Simulation summary

Calculations on Ag at the Σ3 (112)[1-10] symmetric tilt grain boundary in fcc Rh (substituting on the most compressed Rh site, one solute atom per 0.71 nm²) with r²SCAN (remark: this method missed its lab check) yield a segregation energy relative to a substitutional site in bulk Rh (negative = favorable segregation) of 0.05 eV.